{"compound": "amorphous InGaZnO4 (cooled at 270 K/ps)", "system": "Zn atom (neighbours O at 1.89, 1.94 and 2.07 Å; H at 1.71 Å; nearest metal Ga at 2.66 Å; 1.71 Å from the defect) at interstitial H (charge -1; as H on metal; nearest metals Zn at 1.7 Å, In at 1.8 Å, Zn at 2.9 Å, Ga at 3.2 Å and In at 3.4 Å)", "method": "HSE06 ΔSCF on r2SCAN geometries", "remark": "not checked against measurements; a learned potential made the glass; usually not the lowest form at this charge; includes a lasting rearrangement of the glass; without the cell's charged background, about 0.2 eV higher per unit of positive charge", "Zn 2p core-level binding energy shift relative to the Zn average in the defect-free film [eV]": 0.65}
{"compound": "gaseous GaMe(NMe2)", "system": "name: (dimethylamido)(methyl)gallium", "method": "binary-encounter-Bethe (BEB) theory on Hartree-Fock orbitals with an ωB97M-V threshold", "remark": "not checked against measurements", "peak value of the total electron ionisation cross-section Q_ion [Å²]": 14.0, "electron ionization (EI) cross-section peak energy [eV]": 74}
{"compound": "ordered Hf0.5Zr0.5O2", "space_group": "Pc", "system": "O monovacancy (V_{O}), polar orthorhombic phase, Hf and Zr in alternate (001) planes, charge -1, spin 1/2, on the O site with 2 Hf and 2 Zr at a mean 2.19 Å, about C1 symmetry, nucleus: Hf with 6 O at 2.05 to 2.21 Å, 3.26 Å from the atom with the most spin", "method": "HSE06", "remark": "hardly checked against measurements for such a metal; the isotropic part lacks core polarization", "smallest-magnitude principal value of the ¹⁷⁷Hf hyperfine tensor [MHz]": -2.05, "principal component of A(¹⁷⁷Hf) with the second-largest magnitude [MHz]": -10.6, "¹⁷⁷Hf HFC principal value Aii (greatest in magnitude) [MHz]": -15.9}
{"compound": "amorphous Si2N2O (1.7 NH2/nm², 3.4 OH/nm², 3.4 NH/nm²)", "system": "reaction N-H* + MoCl5 → N-MoCl4* + HCl at a full inhibitor layer of (dimethylamino)trimethylsilane (bound by SiMe3(NMe2) + H* → SiC3H9* + C2H7N; 2.5 per nm²), less one molecule per cell,, 1.18 nm² cell", "method": "HSE06-D3(BJ)//r2SCAN+rVV10", "remark": "not checked against measurements; its edge-sharing tetrahedra may be unusually reactive; its electronic state is in doubt; one patch of a glass that a learned potential made; the slab has a lower form", "activation barrier relative to the adsorbed state [eV]": 0.90}
{"compound": "R3m-phase InGaZnO4 doped on the Zn site at Zr/(Zr + Zn) = 25 at.% (3.1×10²¹ Zr atoms/cm³)", "system": "crystal with Ga and Zn in separate layers, periodic array of neutral dopants, at the undoped r2SCAN lattice, no spin-orbit coupling", "method": "HSE06 on r2SCAN geometries", "remark": "not checked against measurements; the valence band edge is ill-defined", "doping-induced shift of the lowest sublevel of the split valence band edge [eV]": -2.353, "spectral weight carried by the lowest component of the split valence band maximum [%]": 7, "doping-induced shift of the second-lowest sublevel of the split valence band edge [eV]": -1.086, "VBM spectral weight (second split component from the bottom) [%]": 30, "shift on doping of the third-lowest level into which the valence band edge splits [eV]": -0.388, "spectral weight of the third-lowest level into which the valence band edge splits [%]": 20}
{"compound": "NF3 on free-standing single-layer h-BN", "system": "coverage 0.74 per nm², intact", "method": "ωB97M-V//r2SCAN+rVV10", "remark": "not checked against measurements", "adsorbate binding energy Eb (more negative = stronger binding) [eV]": -0.19}
{"compound": "Ir", "space_group": "Fm-3m", "system": "C interstitial (C_{i}), most stable site, C next to 6 Ir", "method": "r2SCAN", "net Bader charge of carbon [e]": -0.61, "volume of the C atom's Bader basin [Å^3]": 6.2}
{"compound": "free-standing TiO2 in the rutile structure (P42/mnm, (101) slab, thickness = 6 cation layers)", "system": "2×1 cell, with 3 H2O taken up on each face per 50 Å² cell", "method": "r2SCAN+rVV10", "remark": "not checked against measurements; sensitive to the arrangement of H", "average bond length d_avg of O coordinated to 2 metal atoms at the surface with lower E_vac [Å]": 1.83, "average QTAIM atomic charge of O coordinated to 2 cations at the surface with the lower vacuum level [e]": -1.10, "average bond length d_avg of O coordinated to 3 metal atoms at the surface with lower E_vac [Å]": 1.98, "average QTAIM atomic charge of O coordinated to 3 cations at the surface with the lower vacuum level [e]": -1.19, "mean bond distance of OH attached to 1 cation on the side with the lower vacuum level [Å]": 1.92, "average Bader charge of OH bonded to 1 cation on the surface with the lower vacuum level [e]": -0.61}
{"compound": "Σ13 (431)[-111] symmetric tilt grain boundary in CsCl-type RuAl", "method": "PBEsol", "remark": "not checked against measurements", "GBE (grain boundary energy) [J m⁻²]": 1.601}
{"compound": "gas-phase dissociative electron attachment e⁻ + Si(NMe2)3(OEt) → Si(NMe2)2(OEt)⁻ + NMe2", "method": "PBE0-D3(BJ)//ωB97X-D3(BJ)", "remark": "not checked against measurements", "thermochemical onset at 0 K [eV]": 3.03}
{"compound": "otherwise H-passivated 4H-SiC(000-1) surface with bilayer-high steps", "system": "reaction H(g) + SiH3* → SiH2* + H2(g) (abstraction by a radical) at a surface Si atom at a step's edge, a neighbouring Si bears H, 2.62 nm² cell", "method": "HSE06-D3(BJ)//r2SCAN+rVV10", "remark": "r2SCAN+rVV10 missed its lab check on barriers; no saddle was found", "overall energy barrier including desorption (largest rise from any state to a later one) [eV]": 0.06}
{"compound": "bare W(110) surface", "system": "reaction Ru(EtCp)2 → C14H17Ru* + H* (by C-H scission; Ru(EtCp)2 = bis(ethylcyclopentadienyl)ruthenium) at a full inhibitor layer of butylphosphonic acid (bound by BuPO3H2 → PC4H10O3* + ½ H2; 5.4 per nm²), less one molecule per cell,, 1.48 nm² cell", "method": "rev-vdW-DF2//r2SCAN+rVV10", "remark": "not checked against measurements; an unconfirmed saddle; the reference layer relaxed to a lower form", "apparent barrier (transition state vs. separated reactants) [eV]": 1.75, "activation barrier relative to the adsorbed state [eV]": 2.25, "change in transition-state energy due to the inhibitor (inhibited − uninhibited, most favorable site on each) [eV]": 5.21}
{"compound": "gaseous CuCl(N2)", "system": "name: chloro(dinitrogen)copper", "method": "binary-encounter-Bethe (BEB) theory on Hartree-Fock orbitals with an ωB97M-V threshold", "remark": "not checked against measurements; Hartree-Fock's electronic state may differ from DFT's", "total ionization cross section at an incident electron energy of 10 eV [Å²]": 0.0266, "total ionization cross section at an incident electron energy of 12 eV [Å²]": 0.600, "total ionization cross section at an incident electron energy of 15 eV [Å²]": 1.54, "total ionization cross section at an incident electron energy of 20 eV [Å²]": 3.07, "total ionization cross section at an incident electron energy of 30 eV [Å²]": 5.54, "total ionization cross section at an incident electron energy of 50 eV [Å²]": 7.92}
{"compound": "In-Ga-Zn oxide (amorphous, 2:1:1 metal atomic ratio)", "system": "In atom (bonded to 6 O; to 5 O without the defect; 3.03 Å from the defect) at interstitial H (charge -1; as a hydroxyl; nearest metals Ga at 2.4 Å, In at 2.7 Å, In at 2.7 Å, In at 2.8 Å and In at 2.8 Å)", "method": "HSE06 on r2SCAN geometries", "remark": "such values missed their lab check, which had only other elements; a learned potential made the glass; metals trap two of the electrons, and in HSE06 such forms are almost never as stable as charge +1", "¹¹⁵In NMR quadrupolar coupling parameter C_Q [MHz]": -336}
{"compound": "Mo", "space_group": "Im-3m", "system": "solute element Mn at the (110)-oriented free surface, unreconstructed, with the step along [1-11], on the vicinal (5 4 -1) surface with terraces 11.5 Å wide, one Mn per 8.1 Å of step, with Mn in place of a top-layer Mo atom in the terrace's middle", "method": "PBEsol", "Mn magnetic moment [Bohr magnetons]": 2.7}
{"compound": "gaseous ZnH(iPr)", "system": "name: hydrido(isopropyl)zinc", "method": "binary-encounter-Bethe (BEB) theory on Hartree-Fock orbitals with an ωB97M-V threshold", "remark": "not checked against measurements", "total ionization cross section at an incident electron energy of 70 eV [Å²]": 11.5, "total ionization cross section at an incident electron energy of 100 eV [Å²]": 11.2, "total ionization cross section at an incident electron energy of 200 eV [Å²]": 9.15, "total ionization cross section at an incident electron energy of 500 eV [Å²]": 5.63, "total ionization cross section at an incident electron energy of 1000 eV [Å²]": 3.53}
{"compound": "the gas-phase dissociative ionization e⁻ + ClF5 → ClF4 + F⁺ + 2 e⁻", "method": "B2GP-PLYP-D3(BJ)//ωB97X-D3(BJ)", "remark": "not checked against measurements", "thermochemical onset at 0 K [eV]": 18.98}
{"compound": "1T-ZrS2 monolayer, free-standing, with one top-side S point vacancy and one Cu atom", "system": "where it lands from below", "method": "r2SCAN+rVV10", "remark": "the spin state depends on the k-mesh", "m_Hirshfeld(Cu) [Bohr magnetons]": 0.01, "net magnetic moment (spin) [Bohr magnetons]": 1}
{"compound": "oxygen interstitial (O_i) in amorphous In2O3", "system": "at a site where it rests at charge 0 as a peroxide ion, with O bonded to In at 2.16 Å, In at 2.22 Å, and O bonded to In at 2.11 Å, In at 2.33 Å, In at 2.53 Å", "method": "HISS", "remark": "a learned potential made the glass; not checked against measurements, and a related check on crystals missed; a single hole may be bound too weakly; one site in one model", "(-/0) charge transition level below the CBM [eV]": 0.09, "(2-/-) charge transition level below the CBM [eV]": 1.17, "(-/0) charge transition level above the VBM [eV]": 2.83, "(2-/-) charge transition level above the VBM [eV]": 1.75}
{"compound": "gaseous isopropoxodimethylgallium (GaMe2(OiPr))", "system": "O atom (bonded to C and Ga), isolated molecule", "method": "PBEsol ΔSCF on r2SCAN+rVV10 geometries", "remark": "its lab check passed, but lacked some of these elements", "O 1s binding energy (referenced to the vacuum level, calibrated to one measured line) [eV]": 536.61, "ΔEB(O 1s) relative to O bound to 2 H in H2O(g) [eV]": -3.29}
{"compound": "single interstitial Na atom in a-Al2O3", "system": "charge +1, Fermi level at mid-gap, mean over cells' lowest sites", "method": "r2SCAN+rVV10 on r2SCAN geometries", "remark": "not checked against measurements; a learned potential made the glass", "E_sol (ref. bulk Na) [eV]": -1.70, "solution energy relative to a free Na atom [eV]": -2.84}
{"compound": "unpassivated, adsorbate-free Ge(001) surface, 2×1", "system": "reaction SiH3CH3(g) → SiH2CH3* + H* (dissociative adsorption; SiH2CH3 goes to the Ga atom and H to the Ge atom) at the two atoms of one dimer (bare Ge and bare Ga), 2.56 nm² cell", "method": "rev-vdW-DF2//r2SCAN+rVV10", "remark": "not checked against measurements", "E_ads of the unreacted molecule (negative = bound) [eV]": -0.37, "reaction energy for the lowest-energy site found, from separated reactants to product [eV]": -0.77}
{"compound": "near-interface N dangling bond back-bonded to two Si for Si3N4 on Si(001)", "system": "1.6 Å into the amorphous Si3N4 from interface 1, total charge 0, reaction: N-H + H′2 → N-H′ + HH′", "method": "RPBE", "remark": "one path at one site in one model; more than one step, with one saddle converged; not checked against measurements", "transition state (TS) energy with the non-interacting neutral passivated defect and H2 gas molecule as the reference [eV]": 3.07}
{"compound": "AlMe2Cl adsorbed on hydroxylated monoclinic ZrO2(-111), with 2.3 terminal OH, 2.3 bridging OH and 2.3 H2O per nm²", "system": "coverage 0.75 per nm², intact", "method": "r2SCAN+rVV10", "remark": "a bond of the surface opens", "net Bader charge of the adsorbate [e]": 0.06, "change in vacuum level on adsorption [eV]": 0.17}
{"compound": "hydrogen interstitial defect in amorphous In-Ga-Zn oxide of metal composition In:Ga:Zn = 1:2:1", "system": "171-atom sample no. 8", "method": "HSE06", "remark": "a learned potential made the glass; the activation energy is too high, to judge by measurements", "long-range migration barrier from the lowest-energy site, charge state +1 [eV]": 1.70}
{"compound": "amorphous In-Ga-Zn oxide (In:Ga:Zn = 1:1:2)", "system": "O atom (bonded to 1 In and 2 Zn; 3.52 Å from the defect) at interstitial H (charge -1; as a hydroxyl; nearest metals Zn at 2.3 Å, Zn at 2.5 Å, Zn at 2.6 Å, In at 2.9 Å and Zn at 2.9 Å)", "method": "HSE06 on r2SCAN geometries", "remark": "such values missed their lab check; a learned potential made the glass; it may ionize in a larger cell; metals trap two of the electrons, and in HSE06 such forms are almost never as stable as charge +1; includes a lasting rearrangement of the glass", "¹⁷O NMR quadrupolar coupling parameter C_Q [MHz]": 4.03}
{"compound": "gas-phase ligand exchange Rh(cod)Cp + AlCl3 → Rh(cod)Cl + AlCpCl2", "system": "cod: 1,5-cyclooctadiene", "method": "ωB97X-D3(BJ)", "TS entropy at 298 K and 1 bar relative to separated reactants (singlet pathway, step 1 of 2) [J/(mol K)]": -193.6, "vibrational zero-point term in H(TS) − H(separated reactants) for elementary step 1 of 2 along the singlet route [kJ/mol]": 1.9}
{"compound": "In-Ga-Zn oxide (amorphous, 3:1:2 metal atomic ratio)", "system": "Zn atom (bonded to 4 O; 2.48 Å from the defect) at interstitial H (charge -1; as a hydroxyl; nearest metals Zn at 2.5 Å, Ga at 2.6 Å, Zn at 2.6 Å, Zn at 2.6 Å and In at 2.7 Å)", "method": "LAK on r2SCAN geometries", "remark": "such values missed their lab check; a learned potential made the glass; it may ionize in a larger cell; metals trap two of the electrons, and in HSE06 such forms are almost never as stable as charge +1; includes a lasting rearrangement of the glass", "C_Q(⁶⁷Zn) [MHz]": -25.8}
{"compound": "gas-phase reaction TiH(NEtMe)3 → Ti(NEtMe)2 + HNEtMe", "method": "r2SCAN-D4//PBE0-D3(BJ)", "remark": "not checked against measurements", "ΔH(298 K) of reaction [kJ/mol]": 247.1}
{"compound": "Mg and Si co-doped wurtzite AlN (16.7% and 16.7% of cation sites, respectively)", "system": "(0001) film at +1% biaxial strain, one quasi-random Al32Mg8Si8N48 cell", "method": "LDA", "remark": "not checked against measurements", "longitudinal acoustic velocity along c (open circuit) [km/s]": 10.31}
{"compound": "amorphous Si3N4 film surface with NH2 and NH site densities of 4.3 and 4.3 nm⁻², respectively", "system": "reaction N-[C3H7Cl2Si]* + HfCp(NMe2)3 → N-Hf(C5H5)(NMe2)2* + [C3H7Cl2Si]NMe2 (HfCp(NMe2)3 = (cyclopentadienyl)tris(dimethylamido)hafnium) at a full inhibitor layer of trichloro(propyl)silane (bound by Si(nPr)Cl3 + H* → SiC3H7Cl2* + HCl; 2.6 per nm²), less one molecule per cell,, 1.16 nm² cell", "method": "r2SCAN+rVV10", "remark": "not checked against measurements; from a constrained structure, not a true saddle; its edge-sharing tetrahedra may be unusually reactive; one patch of a glass that a learned potential made; the slab has a lower form", "apparent barrier (transition state vs. separated reactants) [eV]": 3.01, "activation barrier relative to the adsorbed state [eV]": 3.73}
{"compound": "[MoO3(C2H4NO2)]- in aqueous media", "system": "trigonal bipyramidal, singlet, ligand bound by 1 O on N and 1 carbonyl O, protonated at amide N; ligand, in any protonation state: acetohydroxamate", "method": "ωB97M-V/SMD//B3LYP-D4 with 12 explicit outer waters", "total outer-water charge (IAO) [e]": -0.32}